Calculated properties

Al2AsSb (P3m1) | DFT-PBEsol | elastic constant C13: 31.36 GPa | elastic constant C33: 126.8 GPa | elastic constant C44: 25.48 GPa | Poisson's ratio (Hill average): 0.277 | Vickers hardness (empirical estimate): 4.815 GPa | longitudinal speed of sound in a polycrystal: 5.075 km/s
MnFe$_2$MgN (P4/mmm) | DFT-PBEsol | elastic constant C13: 117.5 GPa | elastic constant C33: 418.6 GPa | elastic constant C44: 108.2 GPa | largest spin moment on one atom: 1.324 μB | Poisson's ratio (Hill average): 0.264 | longitudinal speed of sound in a polycrystal: 7.312 km/s
MgHg2Zn2Te5 (I-4m2) | DFT-PBEsol | elastic constant C13: 36.78 GPa | elastic constant C33: 57.50 GPa | elastic constant C44: 22.01 GPa | Poisson's ratio (Hill average): 0.333 | longitudinal speed of sound in a polycrystal: 3.226 km/s | transverse speed of sound in a polycrystal: 1.614 km/s
SnHgSe$_2$ (R3m) | DFT (LDA) | elastic constant C13: 8.43 GPa | elastic constant C33: 51.21 GPa | elastic constant C44: 11.15 GPa | Poisson's ratio (Hill average): 0.234
Ge$_2$Bi$_2$S$_5$ (P$\bar{3}$m1) | DFT (LDA) | elastic constant C13: 29.87 GPa | elastic constant C33: 64.30 GPa | elastic constant C44: 40.11 GPa | Poisson's ratio (Hill average): 0.213
Ba$_3$ScTi$_2$O$_9$ (P$\bar{3}$m1) | DFT-PBEsol | elastic constant C13: 93.86 GPa | elastic constant C33: 274.5 GPa | elastic constant C44: 90.95 GPa | largest spin moment on one atom: 0.083 μB | Poisson's ratio (Hill average): 0.255 | longitudinal speed of sound in a polycrystal: 6.854 km/s
Zr2ZnAl (I4/mmm) | DFT-PBEsol | elastic constant C13: 92.74 GPa | elastic constant C33: 152.7 GPa | elastic constant C44: 94.95 GPa | Poisson's ratio (Hill average): 0.320 | longitudinal speed of sound in a polycrystal: 5.210 km/s | transverse speed of sound in a polycrystal: 2.679 km/s
Ba$_2$SeH$_2$ (P$\bar{3}$m1) | BLYP | elastic constant C13: 19.38 GPa | elastic constant C33: 56.65 GPa | elastic constant C44: 20.56 GPa | Poisson's ratio (Hill average): 0.239 | longitudinal speed of sound in a polycrystal: 3.650 km/s | transverse speed of sound in a polycrystal: 2.139 km/s
Mg4ZnSe5 (R3m) | DFT-PBEsol | elastic constant C13: 34.31 GPa | elastic constant C33: 85.25 GPa | elastic constant C44: 13.66 GPa | Poisson's ratio (Hill average): 0.352 | longitudinal speed of sound in a polycrystal: 4.467 km/s | transverse speed of sound in a polycrystal: 2.135 km/s
VMn$_5$Ga$_4$ (P4/mmm) | DFT-PBEsol | elastic constant C13: 130.1 GPa | elastic constant C33: 133.7 GPa | elastic constant C44: 98.39 GPa | largest spin moment on one atom: 2.381 μB | Poisson's ratio (Hill average): 0.309 | longitudinal speed of sound in a polycrystal: 5.331 km/s
MoIr$_2$Al (P4/mmm) | DFT-PBEsol | elastic constant C13: 208.4 GPa | elastic constant C33: 411.7 GPa | elastic constant C44: 200.1 GPa | Poisson's ratio (Hill average): 0.255 | longitudinal speed of sound in a polycrystal: 5.840 km/s | transverse speed of sound in a polycrystal: 3.347 km/s
InAlSe$_3$ (R3m) | r2SCAN+D3(BJ) | elastic constant C13: 14.82 GPa | elastic constant C33: 43.36 GPa | elastic constant C44: 9.86 GPa | Poisson's ratio (Hill average): 0.278
HfSn$_4$Se$_{10}$ (P$\bar{3}$m1) | rVV10 | elastic constant C13: 17.57 GPa | elastic constant C33: 34.40 GPa | elastic constant C44: 8.67 GPa | Poisson's ratio (Hill average): 0.279
CdZn$_3$O$_4$ (R$\bar{3}$m) | DFT-PBEsol | elastic constant C13: 126.3 GPa | elastic constant C33: 280.6 GPa | elastic constant C44: 57.75 GPa | Poisson's ratio (Hill average): 0.346
Fe$_6$SiGe$_2$ (P$\bar{6}$2m) | DFT (r2SCAN) | elastic constant C13: 137.8 GPa | elastic constant C33: 205.7 GPa | elastic constant C44: 91.26 GPa | largest spin moment on one atom: 2.658 μB | Poisson's ratio (Hill average): 0.331 | longitudinal speed of sound in a polycrystal: 5.843 km/s
KInCl$_3$ (R3) | PBE0 | elastic constant C13: 12.25 GPa | elastic constant C33: 16.92 GPa | elastic constant C44: 7.34 GPa | Poisson's ratio (Hill average): 0.341